First-principles data

formula	space group	case	expt.	method	result
KMnVF₆	No. 149	-	-	CHGNet 0.3.0 (machine-learned potential)	shear modulus (Hill average) 6.90 GPa; Young's modulus (Hill average) 18.60 GPa; elastic constant C11 39.12 GPa; elastic constant C12 21.71 GPa; elastic constant C13 13.42 GPa; elastic constant C33 21.25 GPa
Sc₂Au₂Cd₃	No. 12	-	-	PET-MAD-S 1.6 (machine-learned potential)	shear modulus (Hill average) 15.22 GPa; Young's modulus (Hill average) 42.76 GPa; Poisson's ratio (Hill average) 0.404; longitudinal speed of sound in a polycrystal 3.166 km/s; transverse speed of sound in a polycrystal 1.268 km/s; elastic Debye temperature 156.1 K
SrMgAg2In2	P-3m1	-	-	PET-OMat-S (machine-learned potential)	shear modulus (Hill average) 16.46 GPa; Young's modulus (Hill average) 43.57 GPa; elastic constant C11 82.69 GPa; elastic constant C12 48.38 GPa; elastic constant C13 20.28 GPa; elastic constant C33 51.31 GPa
IrInS₄	No. 10	on the lattice of IrAuS4	-	DFT (r2SCAN)	shear modulus (Hill average) 35.08 GPa; Young's modulus (Hill average) 87.71 GPa; Poisson's ratio (Hill average) 0.250; longitudinal speed of sound in a polycrystal 4.069 km/s; transverse speed of sound in a polycrystal 2.349 km/s
HfNb₂NiSi₄	No. 6	-	-	MACE-MPA-0 (machine-learned potential)	shear modulus (Hill average) 72.53 GPa; Young's modulus (Hill average) 192.3 GPa; Poisson's ratio (Hill average) 0.326; longitudinal speed of sound in a polycrystal 6.148 km/s; transverse speed of sound in a polycrystal 3.127 km/s; elastic Debye temperature 423.2 K
Ga₂Te₃ (gallium sesquitelluride)	No. 44	-	Ga2Te3 (zinc-blende, F-43m): Debye temperature = 245 K (polycrystal, from elastic constants, sound velocities)	DFT (PBEsol)	shear modulus (Hill average) 17.66 GPa; Young's modulus (Hill average) 43.72 GPa; Poisson's ratio (Hill average) 0.238; longitudinal speed of sound in a polycrystal 3.010 km/s; transverse speed of sound in a polycrystal 1.766 km/s; elastic Debye temperature 186.3 K
Co2Pt4AuCu	P4mm	-	-	EAM (force field)	shear modulus (Hill average) 51.52 GPa; Young's modulus (Hill average) 143.0 GPa; elastic constant C11 327.6 GPa; elastic constant C12 167.9 GPa; elastic constant C13 195.4 GPa; elastic constant C33 208.8 GPa
Pt₅Cu	No. 189	-	-	MEAM (force field)	shear modulus (Hill average) 64.05 GPa; Young's modulus (Hill average) 177.2 GPa; energy relative to the Cmmm structure 21.19 meV/atom; Poisson's ratio (Hill average) 0.383; longitudinal speed of sound in a polycrystal 4.148 km/s; transverse speed of sound in a polycrystal 1.807 km/s
RbCl (rubidium chloride)	No. 225	on the lattice of KCl	unstrained RbCl (Fm-3m): C11 = 36.09 GPa (single crystal, 304 K); unstrained RbCl (cubic, Fm-3m): Young's modulus = 21 GPa (polycrystal, 293 K), C12 = 6.2 GPa (298 K); unstrained RbCl (rock salt, Fm-3m): shear modulus = 7.75 GPa (298 K, Hill average of single-crystal elastic constants, ultrasonic pulse), C44 = 4.7 GPa (single crystal)	DFT (r2SCAN)	shear modulus (Hill average) 9.78 GPa; Young's modulus (Hill average) 26.76 GPa; elastic constant C11 83.70 GPa; elastic constant C12 8.81 GPa; elastic constant C44 2.08 GPa
C6H18N8O6Te2	P-1	-	-	r²SCAN+D3(BJ)	shear modulus (Hill average) 10.26 GPa; Young's modulus (Hill average) 25.57 GPa; Poisson's ratio (Hill average) 0.246
Mg2Zn2S3Te	R3m	on the lattice of Mg2Cd2S3Te	-	DFT (PBEsol)	shear modulus (Hill average) 19.05 GPa; Young's modulus (Hill average) 47.64 GPa; elastic constant C11 58.01 GPa; elastic constant C12 18.03 GPa; elastic constant C13 14.65 GPa; elastic constant C33 77.02 GPa
ReRu₃Co₂	No. 38	-	-	SevenNet-l3i5 (machine-learned potential)	shear modulus (Hill average) 70.68 GPa; Young's modulus (Hill average) 195.8 GPa; Poisson's ratio (Hill average) 0.385; longitudinal speed of sound in a polycrystal 5.455 km/s; transverse speed of sound in a polycrystal 2.361 km/s; elastic Debye temperature 335.5 K
ScAl₃N₄	No. 160	-	-	PET-OMat-S (machine-learned potential)	shear modulus (Hill average) 86.84 GPa; Young's modulus (Hill average) 222.6 GPa; elastic constant C11 321.8 GPa; elastic constant C12 102.4 GPa; elastic constant C13 75.52 GPa; elastic constant C33 382.8 GPa
NiCdC₆N₆	No. 225	-	-	DFT (PBEsol)	shear modulus (Hill average) 11.37 GPa; Young's modulus (Hill average) 31.67 GPa; elastic constant C11 93.24 GPa; elastic constant C12 27.23 GPa; elastic constant C44 4.48 GPa
Fe₆GaGe	No. 123	-	-	SevenNet-0 (machine-learned potential)	shear modulus (Hill average) 57.03 GPa; Young's modulus (Hill average) 154.6 GPa; elastic constant C11 222.8 GPa; elastic constant C12 155.6 GPa; elastic constant C13 156.6 GPa; elastic constant C33 218.0 GPa
U₂CoPtGa	No. 26	-	-	PET-OMat-S (machine-learned potential)	shear modulus (Hill average) 42.80 GPa; Young's modulus (Hill average) 115.8 GPa; Poisson's ratio (Hill average) 0.353; longitudinal speed of sound in a polycrystal 3.596 km/s; transverse speed of sound in a polycrystal 1.712 km/s; elastic Debye temperature 218.0 K
HfTe₃Se	No. 40	-	-	SevenNet-l3i5 (machine-learned potential)	shear modulus (Hill average) 10.88 GPa; Young's modulus (Hill average) 27.51 GPa; Poisson's ratio (Hill average) 0.265; longitudinal speed of sound in a polycrystal 2.233 km/s; transverse speed of sound in a polycrystal 1.263 km/s; elastic Debye temperature 132.9 K
Ba₅YC₆	No. 12	-	-	MACE-MPA-0 (machine-learned potential)	shear modulus (Hill average) 15.78 GPa; Young's modulus (Hill average) 42.03 GPa; Poisson's ratio (Hill average) 0.332; longitudinal speed of sound in a polycrystal 3.624 km/s; transverse speed of sound in a polycrystal 1.819 km/s; elastic Debye temperature 208.9 K
Zn₃In₂Se₆	No. 146	-	-	MACE-MPA-0 (machine-learned potential)	shear modulus (Hill average) 18.34 GPa; Young's modulus (Hill average) 47.55 GPa; elastic constant C11 68.07 GPa; elastic constant C12 30.95 GPa; elastic constant C13 18.88 GPa; elastic constant C33 77.49 GPa
Fe3CoPd4	C2/m	-	-	MACE-MPA-0 (machine-learned potential)	shear modulus (Hill average) 77.86 GPa; Young's modulus (Hill average) 203.0 GPa; Poisson's ratio (Hill average) 0.303; longitudinal speed of sound in a polycrystal 5.328 km/s; transverse speed of sound in a polycrystal 2.830 km/s; elastic Debye temperature 391.4 K
Cd₃Sn₃Se₄Te₂	No. 12	-	-	PET-OMAD-S (machine-learned potential)	shear modulus (Hill average) 24.60 GPa; Young's modulus (Hill average) 64.34 GPa; Poisson's ratio (Hill average) 0.308; longitudinal speed of sound in a polycrystal 3.611 km/s; transverse speed of sound in a polycrystal 1.904 km/s; elastic Debye temperature 214.5 K
La₃Au₂Sn₄	No. 12	-	-	SevenNet-0 (machine-learned potential)	shear modulus (Hill average) 12.57 GPa; Young's modulus (Hill average) 34.94 GPa; Poisson's ratio (Hill average) 0.390; longitudinal speed of sound in a polycrystal 2.884 km/s; transverse speed of sound in a polycrystal 1.226 km/s; elastic Debye temperature 135.3 K
TaNbC₂	No. 164	-	-	PET-MAD-S 1.6 (machine-learned potential)	shear modulus (Hill average) 113.6 GPa; Young's modulus (Hill average) 295.0 GPa; Poisson's ratio (Hill average) 0.299; longitudinal speed of sound in a polycrystal 6.466 km/s; transverse speed of sound in a polycrystal 3.463 km/s; elastic Debye temperature 489.0 K
CaRh₃Ga₂	No. 191	-	-	PET-MAD-S 1.6 (machine-learned potential)	shear modulus (Hill average) 67.02 GPa; Young's modulus (Hill average) 172.3 GPa; elastic constant C11 202.5 GPa; elastic constant C12 69.64 GPa; elastic constant C13 106.1 GPa; elastic constant C33 258.3 GPa
FeCoPd₄Pt₁₀	No. 12	-	-	EAM (force field)	shear modulus (Hill average) 35.19 GPa; Young's modulus (Hill average) 100.6 GPa; Poisson's ratio (Hill average) 0.429; longitudinal speed of sound in a polycrystal 4.021 km/s; transverse speed of sound in a polycrystal 1.415 km/s; elastic Debye temperature 195.4 K
ZrPdSi	No. 186	-	-	PET-OMat-S (machine-learned potential)	shear modulus (Hill average) 63.97 GPa; Young's modulus (Hill average) 166.8 GPa; energy relative to the Pnma structure 129.7 meV/atom; Poisson's ratio (Hill average) 0.303; longitudinal speed of sound in a polycrystal 5.578 km/s; transverse speed of sound in a polycrystal 2.963 km/s
MnRh₂Cd₄	No. 123	on the lattice of MnRh2Ga4	-	SevenNet-l3i5 (machine-learned potential)	shear modulus (Hill average) 23.84 GPa; Young's modulus (Hill average) 68.57 GPa; elastic constant C11 275.4 GPa; elastic constant C12 102.1 GPa; elastic constant C13 172.4 GPa; elastic constant C33 227.2 GPa
Ti₆In₂N	No. 123	-	-	PET-OMat-S (machine-learned potential)	shear modulus (Hill average) 47.28 GPa; Young's modulus (Hill average) 125.5 GPa; elastic constant C11 173.9 GPa; elastic constant C12 106.1 GPa; elastic constant C13 98.15 GPa; elastic constant C33 142.2 GPa
NaMg₂AlSe₄	No. 121	-	-	PET-OMat-S (machine-learned potential)	shear modulus (Hill average) 13.33 GPa; Young's modulus (Hill average) 35.91 GPa; elastic constant C11 58.11 GPa; elastic constant C12 32.06 GPa; elastic constant C13 34.73 GPa; elastic constant C33 40.69 GPa
Pb₃MgS₄	No. 65	-	-	DFT (PBEsol)	shear modulus (Hill average) 33.15 GPa; Young's modulus (Hill average) 84.66 GPa; median energy of the optical transitions 3.192 eV; Poisson's ratio (Hill average) 0.277; longitudinal speed of sound in a polycrystal 3.985 km/s; transverse speed of sound in a polycrystal 2.213 km/s
SrAgTeCl	No. 129	-	-	PET-OMat-S (machine-learned potential)	shear modulus (Hill average) 9.82 GPa; Young's modulus (Hill average) 26.94 GPa; elastic constant C11 66.79 GPa; elastic constant C12 23.34 GPa; elastic constant C13 24.88 GPa; elastic constant C33 41.49 GPa
Al₆PAs₂Sb₃	No. 8	-	-	PET-MAD-S 1.6 (machine-learned potential)	shear modulus (Hill average) 33.15 GPa; Young's modulus (Hill average) 83.89 GPa; Poisson's ratio (Hill average) 0.265; Vickers hardness (empirical estimate) 5.006 GPa; longitudinal speed of sound in a polycrystal 5.213 km/s; transverse speed of sound in a polycrystal 2.947 km/s